Calculated properties

HfZr2S2Te3Se (space group Cm), Cm order with 38% unlike pairs; rVV10; volume: 27.7 Å³ per atom
tetragonal ordered PbS0.4Se0.2Te0.4 (space group I4mm, No. 107), at a pressure of 0.5 GPa; DFT (PBEsol); volume: 29.4 Å³ per atom
AlPd6Te (space group P4/mmm); DFT (r2SCAN); volume: 15.6 Å³ per atom
Sc4BiS3 (space group I4/mmm), +1% uniaxial strain along [110]; PET-OMAD-S (machine-learned potential); volume: 19.7 Å³ per atom